Computed values

HISS predicts that Pb5Si2C (P3m1) (remark: without LO-TO splitting) has a highest zone-center phonon frequency of 897 cm-1. HSE12 predicts that YAlCO (R-3m) has a bulk modulus of 169 GPa. GGA-PBEsol gives NbMoSi (P-62m) a phonon-limited resistivity at 300 K of 65.2 μΩ cm. HSE predicts that AgCu<sub>2</sub>AsS<sub>4</sub> (Pmn2<sub>1</sub>) has a theoretical band gap of 1.55 eV. GGA-PBEsol gives TaRuAl (I4mm) (on the lattice of MoRuAl) a phonon-limited resistivity at 300 K of 51.4 μΩ cm. HSE gives Y<sub>2</sub>Ni<sub>2</sub>In (Immm) a formation energy of -0.53 eV/atom. PET-OMat-S (machine-learned potential) predicts that TiZr (Pmma) has a formation energy of 0.04 eV/atom. HSE gives Cu<sub>2</sub>PtIn (I4/mmm) (cell parameters taken from Rh<sub>2</sub>PtIn) a theoretical band gap of 0.00 eV. CHGNet 0.3.0 (machine-learned potential) gives BaOsO3 (Pm-3m) (at 8 GPa) a lowest optical phonon at the zone centre (negative if imaginary) of 96.13 cm⁻¹. HISS predicts that Li<sub>2</sub>GaF<sub>5</sub> (P4/mmm) (remark: without LO-TO splitting) has a highest zone-center phonon frequency of 706 cm-1. r²SCAN predicts that CaNiRuSi<sub>2</sub> (I-4m2) (cell parameters taken from CaPdRuSi<sub>2</sub>) (remark: without LO-TO splitting) has a highest zone-center phonon frequency of 370 cm-1. GGA-PBEsol predicts that In<sub>4</sub>AsBi<sub>3</sub> (P-43m) has a formation energy of 0.02 eV/atom. r²SCAN gives Rb3NbSeTe3 (R3m) (+1.2% biaxial strain in the (0001) plane) (remark: without LO-TO splitting) a highest zone-center phonon frequency of 317 cm-1. r²SCAN predicts that Ru<sub>2</sub>CuAl<sub>3</sub> (P4/mmm) has a volume of 13.2 Å³/atom. GGA-PBEsol gives Ge5Si3 (R3m) (-1.2% uniaxial strain along [11-20]) a volume of 21.5 Å³/atom. r²SCAN predicts that δ-TaNO (biaxial ε<sub>∥</sub> = +1.5%, (001) plane) has a strain normal to the (001) plane of -2.017 %.